an O vacancy with added H and F near the interface of nitrided SiO2 on the polar faces of 4H-SiC, 0.9 Å into the amorphous SiO2 from interface 1, the Si face, (0001), of 4H-SiC against nitrided SiO2 / HSE06 hybrid DFT (remark: one site in one model; this method missed its lab check) / isotropic hyperfine constant a_iso for C-13 on the atom carrying the most spin, charge state +1 92.0 MHz